First-principles data

When a dilute Mo solute in CsCl-type RuSi [Pm-3m] is calculated with r²SCAN (remark: it replaces Ru), the heat of solution at saturation is 0.41 eV and the change of volume is 1.8 Å³ per solute atom.